Simulation summary

- Ba2YNbO6 in I4/m: DFT (r2SCAN) me* (∥ ab) 1.0 m₀, effective electron mass in the c direction 0.57 m₀
- orthorhombic CsDySiS4 in P2_12_12_1, orthorhombic: r2SCAN+rVV10 electron effective mass along [010] 0.84 m₀, electron effective mass along [100] 1.4 m₀
- orthorhombic Cs2Pd3S4 in Fmmm, orthorhombic: r2SCAN+rVV10 electron effective mass along [100] 0.76 m₀, electron effective mass along [010] 1.6 m₀, effective electron mass in the c direction 2.4 m₀
- monoclinic C13H16O3 in P2_1, monoclinic: r2SCAN+rVV10 electron effective mass along [100] 2.7 m₀, electron effective mass along [010] 3.5 m₀
- BaAgBiSe3 in P21/m: r2SCAN+rVV10 electron effective mass along [010] 0.15 m₀, electron mass 3° off the a-axis 0.45 m₀, electron effective mass in a direction tilted 3 degrees from the perpendicular to the ab plane 11 m₀
- triclinic C4H7N8NaO3 in P-1, triclinic: r2SCAN+rVV10 electron effective mass at 17° from the b axis 1.4 m₀, conduction-band effective mass 21° off the bc-plane normal 15 m₀
- Cs2PbCu2Br6 in C2/m: r2SCAN+rVV10 electron effective mass along [010] 0.29 m₀, electron mass 7° off the c-axis 0.31 m₀, conduction-band effective mass 7° off the bc-plane normal 0.39 m₀
- triclinic C15H12BrNO2S in P-1, triclinic: r2SCAN+rVV10 electron m* at 7° relative to [1−10] 3.3 m₀, electron effective mass in a direction tilted 4 degrees from the perpendicular to the ab plane 19 m₀, electron m* at 4° relative to [110] 27 m₀
- MgGe2O5 in C2/c: DFT (r2SCAN) electron mass 10° off the a-axis 0.34 m₀, conduction-band effective mass normal to that direction 0.33 m₀
- RaPdO2 in Cmcm: DFT (r2SCAN) effective electron mass in the c direction 0.62 m₀, electron effective mass along [100] 1.1 m₀, electron effective mass along [010] 29 m₀
- NiPd3S4 in P42/m: DFT (r2SCAN) me* (∥ ab) 0.45 m₀, effective electron mass in the c direction 1.2 m₀
- monoclinic CsCrSnSe4 in Pm, monoclinic: r2SCAN+rVV10 electron effective mass along [100] 0.33 m₀, electron effective mass along [010] 0.51 m₀, effective mass of electrons along the ab-plane normal 6.5 m₀